DFT results

Q: What does HSE give for a regular Ge-Ge bond with added NH near the interface of nitrided GeO2 on Ge(001) (located in Ge, interface 2 at a distance of 1.1 Å) (remark: one site in one model; a lower structure may be missing; the defect moves or rebonds away from this site; not checked against measurements)?
A: The binding energy (positive if bound) relative to a free NH radical (charge 0 before and after) is 3.47 eV, the binding energy (positive if bound) relative to a free NH radical (Fermi level at the VBM of Ge) is 3.47 eV, the binding energy (positive if bound) relative to a free NH radical (Fermi level at mid-gap of Ge) is 3.47 eV and the binding energy (positive if bound) relative to a free NH radical (Fermi level at the CBM of Ge) is 3.47 eV.

Task: estimate the HISS result for the oxygen vacancy with added NH near the interface of amorphous Al2O3 on monolayer MoS2 (a-Al2O3 side of interface 1, d = 1.5 Å) (remark: one site in one model; includes a wider rearrangement of the stack; a lower structure may be missing; not checked against measurements).
Answer: binding energy (positive if bound) relative to a free NH radical (Fermi level at the VBM of monolayer MoS2) 1.21 eV, binding energy (positive if bound) relative to a free NH radical (Fermi level at mid-gap of monolayer MoS2) 2.99 eV and binding energy (positive if bound) relative to a free NH radical (Fermi level at the CBM of monolayer MoS2) 5.13 eV